{"formula": "AuCoBa2N", "sg": "P4/mmm", "case": "+0.5% (001) biaxial strain", "xc": "r²SCAN", "cell volume per atom [Å³/atom]": 23.6}
{"formula": "PbHg2Te3", "sg": "P-3m1", "xc": "BLYP", "cell volume per atom [Å³/atom]": 32.8}
{"formula": "Pb2Nd2ZnW2O12", "sg": "R-3", "xc": "GGA-PBEsol", "cell volume per atom [Å³/atom]": 12.7}
{"formula": "Zr3Sc2N4", "sg": "P-3m1", "xc": "SevenNet-0 (machine-learned potential)", "cell volume per atom [Å³/atom]": 13.3}
{"formula": "Hg2Zn3S4Se", "sg": "I-4m2", "xc": "r²SCAN", "cell volume per atom [Å³/atom]": 22.6}
{"formula": "PdSiS2Se", "sg": "C2/m", "xc": "rev-vdW-DF2", "cell volume per atom [Å³/atom]": 21.7}
{"formula": "Ir7GeSi6", "sg": "P4/mmm", "xc": "GGA-PBEsol", "cell volume per atom [Å³/atom]": 13.4}
{"formula": "HfAg2SeO6", "sg": "R3", "xc": "TPSS", "cell volume per atom [Å³/atom]": 13.2}
{"formula": "AuCoY2O6", "sg": "R-3", "xc": "GGA-PBEsol", "cell volume per atom [Å³/atom]": 11.7}
{"formula": "HgZn2S2Te", "sg": "I-4m2", "case": "pressure: 6 GPa", "xc": "HSE", "cell volume per atom [Å³/atom]": 22.8}
{"formula": "TiPd2", "sg": "I4/mmm", "xc": "r²SCAN", "cell volume per atom [Å³/atom]": 15.3}
{"formula": "AlPd2Y", "sg": "P6_3/mmc", "case": "+2% (0001) biaxial strain", "xc": "HSE", "cell volume per atom [Å³/atom]": 19.2}
{"formula": "Al7Ti3", "sg": "C2/m", "case": "-2.4% (001) biaxial strain", "xc": "GGA-PBEsol", "cell volume per atom [Å³/atom]": 15.1}
{"formula": "CuPt4Co3", "sg": "P4/mmm", "xc": "EAM (force field)", "cell volume per atom [Å³/atom]": 12.9}
{"formula": "HfMnGaC", "sg": "P-6m2", "case": "no spin", "xc": "r²SCAN", "cell volume per atom [Å³/atom]": 13.4}
{"formula": "Zn2MoTi2Zr", "sg": "Cmmm", "case": "uniaxial [001] strain of +1.5%", "xc": "r²SCAN", "cell volume per atom [Å³/atom]": 16.6}